Simulation summary

crystal  space group  case  method  work function [eV]
CuP3Si2 (11-20) surface  P3m1  7.5 Å thick layer  DFT (PBE)  4.9